Computed values

According to r2SCAN+rVV10, SiB2O5 (space group P1) has an E_form of -2.70 eV atom⁻¹.
According to PBE, Li2BeSi (space group P6_3/mmc) has an E_form of -0.20 eV atom⁻¹.
According to r2SCAN+rVV10, Li2SiS3 (space group Cmc2_1) has an E_form of -1.21 eV atom⁻¹.
According to PBEsol, LiCaLaN2 (space group P3m1) has an E_form of -0.95 eV atom⁻¹.